Simulation summary

We ran mBEEF on PtIrRaSe6 (P312) (remark: doubtful: it includes the strain energy of another functional's geometry) and found that its ΔEf is -0.47 eV/atom. When a sheet of Hf2NbSnS8 (P2/m) (1 layer) is calculated with TM, the DOS within ~0.2 eV of EF is 0.287 states/eV per atom. We ran PBEsol on the (11-20) facet of GaBP2 (P3m1) (3.5 Å film) and found that its surface energy is 0.51 J/m². We ran LDA on the (1 1 0) facet of Al2CuNi (Fm-3m) (4.1 Å film) (remark: doubtful) and found that its vacuum work function is 4.92 eV. We ran PBEsol on a Sn-for-Al substitution (Sn_Al) in L21 AlFeCo2 (1 in 8) (remark: doubtful) and found that its DOS within ~0.4 eV of EF is 0.517 states/eV per atom and its spin polarisation in the vicinity of the Fermi level is -19.81 %. We ran HSE06+D3(BJ) on a H-for-O substitution (H_O) in AgNCO (P2_1/m) (1 in 8) and found that its computed largest energy gap near the Fermi level is 2.402 eV and its computed E_LUMO − E_HOMO is 0.000 eV. When a Ni-for-Ru substitution (Ni_Ru) in RuLa2Ca2 (P2/m) (1 in 6) is calculated with r2SCAN, the DOS within ~0.4 eV of EF is 0.933 states/eV per atom. When a neutral Li vacancy in Li2MnF5 (C2/c) (32-atom cell, from the pure elements) is calculated with AM05 (remark: doubtful: it includes the strain energy of another functional's geometry), the formation energy is 3.98 eV. When the (0 1 0) facet of HfY2MgO6 (P2_1/c) (11.3 Å film) is calculated with r2SCAN, the EA is 2.26 eV. We ran AM05 on the (1 0 0) facet of TaTi2Si2 (P4/mbm) (10.0 Å film) (remark: doubtful: it includes the strain energy of another functional's geometry) and found that its surface energy is 3.01 J/m². When a Nb-for-Hf substitution (Nb_Hf) in IrHfCa (P4/nmm) (1 in 8) is calculated with AM05 (remark: doubtful: it includes the strain energy of another functional's geometry), the substitutional energy is 0.87 eV. We ran PET-OMAD-S (machine-learned potential) on ZnIrMg (I4mm) and found that its Voigt–Reuss–Hill shear modulus is 57.88 GPa, its E_VRH is 148.4 GPa, its elastic tensor component C11 is 173.9 GPa, its elastic tensor component C12 is 109.0 GPa, its elastic tensor component C13 is 91.13 GPa and its elastic tensor component C33 is 121.5 GPa. When the (1 0 0) facet of Ru2MgGe2 (I4/mmm) (8.4 Å film) is calculated with HSE06, the computed energy gap is 0.00 eV. When ε-ditungsten carbide is calculated with HSE06, the DOS within ~0.2 eV of EF is 0.455 states/eV per atom. When a neutral In-on-Sb antisite (In_Sb) (next to 1 Al and 3 In) in AlIn6As5Sb2 (P1) (28-atom cell, from the pure elements) is calculated with HSE06 (remark: doubtful: it includes the strain energy of another functional's geometry), the formation energy is 2.04 eV. When the (001) surface of La3PAs2 (Immm) (19.3 Å film) is calculated with LDA (remark: doubtful: it includes the strain energy of another functional's geometry), the surface energy is 1.26 J/m². We ran r²SCAN+D3(BJ)-ATM on a Re-for-Sb substitution (Re_Sb) in Cu3SbSe4 (I-42m) (1 in 4) and found that its substitutional energy is 0.92 eV. When CuMgSiO4 (Imma) is calculated with SOGGA (remark: doubtful: it includes the strain energy of another functional's geometry), the ΔEf is -2.05 eV/atom. When the (1 0 0) facet of PdSrSi3 (I4mm) (6.4 Å film) is calculated with optPBE-vdW, the computed energy gap is 0.00 eV. When a slab cut parallel to the (100) plane of Zn5Au2Co (about 8 Å thick (on the ordered crystal's own axes), with Ag for the outermost Au) is calculated with PBEsol, the vacuum work function is 4.51 eV. When a Pb-for-Cu substitution (Pb_Cu) in Cu2AgPS4 (Pmn2_1) (1 in 8) is calculated with optB86b-vdW, the computed largest energy gap near the Fermi level is 0.424 eV and the computed E_LUMO − E_HOMO is 0.089 eV. When a Nb-for-vanadium substitution (Nb_V) in VNa3O3S (R3c) (1 in 4) is calculated with r2SCAN, the lattice constant a is 8.582 Å, the lattice constant c is 12.16 Å, the mean dopant-site bond length (CN = 3) is 1.830 Å and the volume change per atom is 2.145 %. When a neutral Al-on-V antisite in V2CuAl (P4/mmm) (32-atom cell, from the pure elements) is calculated with r²SCAN+D3(BJ)-ATM, the formation energy is -0.05 eV. When Al2S2Se (I4_1md) is calculated with rSCAN, the computed energy gap is 3.33 eV. When the (10-10) surface of ZrPtSi (P-62m) (3.8 Å film) is calculated with PBEsol, the vacuum work function is 4.78 eV. We ran HSE06 on the (1 1 0) facet of ScSbSe (P4/nmm) (10.7 Å film) (remark: doubtful: it includes the strain energy of another functional's geometry) and found that its surface energy is 0.41 J/m². When ScAsS (P4/nmm) is calculated with HISS, the computed energy gap is 0.00 eV. We ran optB88-vdW on Sb substituting for Mo (site 2 of 2) in WTiMo2S8 (Pmm2) (1 in 4) (remark: doubtful: it includes the strain energy of another functional's geometry) and found that its substitutional energy is 4.52 eV. We ran HSE06 on Au2RbAsS4 (I222) and found that its lattice constant a is 6.235 Å, its b-axis lattice constant is 8.346 Å, its lattice constant c is 8.873 Å, its ρ is 4.909 g/cm3, its mean NN distance is 2.401 Å and its minimum atomic pair distance r_min is 2.199 Å. We ran r²SCAN+D3(BJ)-ATM on the (0 0 1) facet of CuKS (Pnma) (15.5 Å film) and found that its surface energy is 0.43 J/m². When Rh6Nb7 (R-3m) is calculated with PBEsol, the average volume per atom is 15.8 Å^3/atom. When the (100) surface of TiTaSi (P4/nmm) (10.7 Å film) is calculated with PET-MAD-S 1.6 (machine-learned potential), the surface energy is 2.43 J/m².